DFT results

crystal & space group & case & method & ²⁷Al quadrupolar coupling constant [MHz] & spin density integrated over the atom's Voronoi cell [electrons] \\
\hline
wurtzite AlN & P63mc & Ga on Al's site next to Zr on Al's site, charge 0, spin 1/2, about Cs symmetry, nucleus: Al with 4 N at 1.85 to 1.90 Å, 3.25 Å from the atom with the most spin, mean of 2 alike & r²SCAN on HSE06 geometries & 2.30 & 0.009 \\